DFT results

compound & symmetry & theory & result \\
\hline
Zr4NS5 & C2/m & r²SCAN & zirconium 4d density of states at the Fermi energy per eV per zirconium atom 0.48; nitrogen 2p density of states at the Fermi energy per eV per nitrogen atom 0.032; sulfur 3p density of states at the Fermi energy per eV per sulfur atom 0.10 \\
V$_2$O$_2$(OH)$_3$ & Cm, monoclinic & r2SCAN+U+rVV10 & heat of formation -1.88 eV/atom \\